Calculated properties

Calculations on YRu2Si2 (space group I4/mmm) with r2SCAN yield a ρ of 6.97 g/cm^3, a decomposition energy (negative if stable) of -171 meV per atom, an E_coh per atom of 6.18 eV/atom and a DOS at the Fermi level of 0.42 per eV per atom.
With r²SCAN+rVV10 with HSE06 band edges, we obtain for the KH(100) (Fm-3m)/BaSnO3(100) (Pm-3m) heterojunction a hole barrier from KH into BaSnO3 of -0.342 eV and an electron barrier from BaSnO3 into KH of 1.58 eV.